When a surface Co atom (bonded to 7 Si, and to Si of the adsorbate; 0.5 Å below the adsorbate-free surface's top heavy atom; one of 2 alike) beside reacted Si2H6 (split into SiH3 (on Co) and SiH3 (on Co and Si)) on uncovered (111) face of CoSi2 with a terminal silicon–cobalt–silicon trilayer (θ = 0.91 nm⁻²) is calculated with r2SCAN on r2SCAN+rVV10 geometries (remark: other products may be lower), the Bader effective charge of cobalt in the ground state is -1.19 e, the QTAIM charge of Co in the presence of the core hole, including the hole's charge is -0.86 e and the full span of initial-state Co 2p3/2 XPS shifts within the set of like atoms (highest − lowest) is 0.17 eV.